Simulation summary

Σ5(100) twist grain boundary in Cu with substitutional S at the compressed site by r²SCAN (CP2K, on a learned potential's structure, mesh ang: 28, transmission mesh ang: 130) → area-specific resistance 0.622 fΩ m²
a Σ27(115) grain boundary in Cu by r²SCAN (CP2K, on a learned potential's structure, mesh ang: 28, transmission mesh ang: 130) → area-specific resistance 0.082 fΩ m²
ruthenium (21$\bar{3}$0) grain boundary containing interstitial sulfur (site 1) and interstitial oxygen (site 3) by LDA (CP2K, on a learned potential's structure) → area-specific resistance 1.103 fΩ m²
a Σ9(221) grain boundary in Mo by r²SCAN (CP2K, on a learned potential's structure, transmission mesh ang: 130) → area-specific resistance 0.778 fΩ m²
second structure of the Σ = 5 (210) boundary in copper with C occupying interstice 1, one O atom in each of interstices 2 and 3, and another C replacing the Cu atom at the roomy site by r²SCAN (CP2K, on a learned potential's structure, mesh ang: 28, transmission mesh ang: 130) → area-specific resistance 1.981 fΩ m²
a Σ11(332) grain boundary in Cu with O in hole 1 by LDA (SIESTA, on a learned potential's structure, single-ζ) → area-specific resistance 0.487 fΩ m²
Σ = 11 (332) boundary in molybdenum with oxygen segregated to the large-volume substitutional site by r²SCAN (our DFT code, on a learned potential's structure, cutoff ev: 520, lead ang: 32, mesh ang: 28, transmission mesh ang: 130) → area-specific resistance 0.921 fΩ m²
(21$\bar{3}$0) ruthenium grain boundary in its second structural form by r²SCAN (CP2K, on a learned potential's structure, f shell: True, mesh ang: 36, transmission mesh ang: 190) → area-specific resistance 1.050 fΩ m²